Calculated properties

## triclinic ordered GeSe₀.₇₅S₀.₂₅ (space group P1̄), Rh(Ge), ordered alloy, Wyckoff position 2i with 1 S and 2 Se neighbors at an average distance of 2.53 Å
DD-RSH-CAM results
shortest Rh–Ge bond length, q = -2: 2.43 Å
rhodium displacement from the lattice site in the -2 charge state: 0.95 Å
shortest Rh–Ge bond length, q = -3: 2.39 Å
rhodium displacement from the lattice site in the -3 charge state: 0.95 Å